CaSb<sub>2</sub>O<sub>4</sub> (No. 12)
functional: DFT-PBEsol
formation energy from the elements: -1.87 eV atom⁻¹

CdSiP<sub>2</sub> chalcopyrite
functional: DFT-HSE06
calculated energy gap: 2.04 eV
experiment: band gap = 2.2 eV (chalcopyrite, 298 K)

Fe<sub>3</sub>CuBi<sub>2</sub>Sb<sub>2</sub>Te<sub>4</sub> (No. 1), 2/2 superlattice
functional: DFT-r2SCAN
remark: not the ground state
crystallographic density D<sub>x</sub>: 6.381 g/cm3
average distance from each atom to its closest neighbor: 2.592 Å
length of lattice vector a: 6.265 Å
lattice constant b: 8.787 Å
c: 13.26 Å
nearest-neighbor distance averaged over Sb atoms: 2.568 Å

SrNiRuSiGe (P-4m2), 2 + 2 superlattice
functional: DFT-r2SCAN
calculated energy gap: 0.00 eV